## Ga2Pd4MnCr (space group P4/mmm)
r2SCAN meta-GGA results
mean Bader atomic volume of chromium: 11.0 Å³
mean Bader atomic volume of manganese: 10.7 Å³
mean Bader atomic volume of palladium: 17.2 Å³
mean Bader atomic volume of gallium: 13.0 Å³

## Nb5Ta7 (space group Immm)
r2SCAN meta-GGA results
density of electronic states at εF: 1.30 per eV per atom

## FeCoSi (space group P-62m)
r2SCAN meta-GGA results
electric field gradient Vzz at Fe: 1.27 ×10²¹ V/m²
electric field gradient asymmetry η at the iron nucleus: 0.58
electric field gradient Vzz at Co: -0.72 ×10²¹ V/m²
electric field gradient asymmetry η at the cobalt nucleus: 0.00
Co quadrupolar coupling magnitude: 7.29 MHz
maximum cobalt nuclear quadrupole resonance (NQR) frequency: 1.56 MHz

## In3PdIr2Mg3 (space group P-62m)
r2SCAN meta-GGA results
volume: 18.0 Å³/atom

## AlAg3Sc4 (space group R-3m)
r2SCAN meta-GGA results
mean Bader atomic volume of scandium: 12.2 Å³
mean Bader atomic volume of silver: 27.9 Å³
mean Bader atomic volume of aluminum: 26.4 Å³

## Mg30CrVO32 (space group P4/mmm)
r2SCAN+U results
enthalpy of formation: -2.97 eV atom⁻¹

## NpCuCaSe3 (space group Cmcm)
r2SCAN meta-GGA results
effective density of states for holes at T = 300 K: 1.4e+19 per cm³
energy separation to the next valence band of the same spin: 0.04 eV
energy offset to the valence-band maximum of the other spin channel: 0.98 eV

## GdKTe4 (space group P4/nbm)
r2SCAN+rVV10 results
hole effective mass in the ab plane: 0.31 m0
hole eff. mass (c direction): 20 m0